* YbPd2Ge2 [I4/mmm], (101) surface, ending in half a plane of Yb over Pd: DFT-r2SCAN workfunction 3.5 eV